First-principles data

[rev-vdW-DF2 on r2SCAN+rVV10 geometries] amorphous SnO2, reaction Sn-O + HF → Sn-F + H-O of one molecule with one Sn-O bond, at one 1.97 Å bond picked for a low product, with the attacked Sn bonded to 5 O, and the leaving O to 2 Sn at an angle of 142° to the bond (remark: the same calculation in r2SCAN+rVV10 missed its lab check on reaction energies; a learned potential made the glass; other bonds change too; the search is unsure in glasses with a metal; the molecule splits at another bond first; the attacked bond doesn't fully break): reaction energy (from the free gas and the empty glass, negative if favourable) = -1.29 eV
[RPBE//rev-vdW-DF2] the reaction TiCpCl* → TiCl* + (Cp)* on Si-terminated C54-TiSi2(111) precovered with 8.8 Si per nm², 1.36 nm² cell (remark: the saddle is mainly another motion than the bond's breaking): activation barrier from the adsorbed reactant = 1.21 eV, reverse activation barrier from the separately adsorbed products = 0.24 eV
[r²SCAN] Cu at the Σ9 (114)[1-10] symmetric tilt grain boundary in bcc Mo, substituting on the most open Mo site, one solute atom per 0.84 nm² (remark: this method missed its lab check): segregation energy from a substitutional site in bulk Mo (negative if bound) = -0.33 eV
[r2SCAN+rVV10] 3-atom Rh nucleus on an Ag(111) substrate, most stable 3D or vertical isomer: shortest Rh-Rh distance within the cluster = 2.38 Å, shortest distance to a surface Ag atom = 2.67 Å, net Bader charge on the cluster = -0.10 e, net Hirshfeld spin moment on the cluster = 4.3 μB, adhesion energy against the free cluster frozen in this shape (positive if bound) = 4.06 eV